{"compound": "clean germanium (001) surface with a 2×1 reconstruction", "system": "reaction GeH3CH3(g) → GeH2CH3* + H* (dissociative adsorption) at the two atoms of one dimer (bare Ge and bare Ge), cell cross-section 2.56 nm² parallel to the surface", "method": "r²SCAN+rVV10", "Ge-Ge bond length of the newly formed bond in the product [angstrom]": 2.42, "H-Ge bond length of the newly formed bond in the product [angstrom]": 1.54}